Simulation summary

When intermetallic LaAgZn<sub>2</sub> (space group No. 225) is calculated with r²SCAN+SOC, the formation energy per atom is -0.26 eV per atom. We ran DFT-LDA on a (110)-oriented Sc<sub>5</sub>Sb<sub>4</sub>S surface (space group No. 139) (11.4 Å film) and found that its E<sub>vac</sub> − E<sub>F</sub> is 4.32 eV. We ran EV93 on a (110)-oriented intermetallic Y<sub>4</sub>AgAl<sub>3</sub> surface (space group No. 123) (5.0 Å film) and found that its electronic density of states near the Fermi level (within about 0.2 eV) is 0.962 states/eV per atom. We ran EAM (force field) on intermetallic TiTa<sub>6</sub>W<sub>5</sub> (space group No. 71) (remark: without LO-TO splitting) and found that its highest-frequency Γ mode without LO–TO splitting is 263 cm⁻¹. We ran DFT (PBEsol) on In<sub>3</sub>Se<sub>4</sub> (indium selenide) (space group No. 12) and found that its formation energy per atom is -0.46 eV per atom. We ran r2SCAN meta-GGA on HfMnIr2 (space group Pmmm) and found that its lattice parameter a is 3.552 Å, its cell parameter along the b axis is 4.190 Å and its unit-cell parameter c is 4.193 Å. We ran HLE16 on a neutral Ge<sub>Se</sub> center (site 1 of 3) in SnGe<sub>7</sub>Se<sub>3</sub>Te<sub>5</sub> (space group No. 6) (32-atom cell) and found that its calculated largest energy gap near the Fermi level is 0.513 eV and its calculated highest occupied to lowest unoccupied eigenvalue gap is 0.000 eV. When the (100) face of ScMnRuSi<sub>2</sub> (scandium manganese ruthenium silicide) (space group No. 119) (7.7 Å film) is calculated with PBEsol+DMFT, the largest screened d-shell local moment in the paramagnetic phase is 3.453 μ_B and the maximum equal-time d-shell moment is 3.604 μ_B.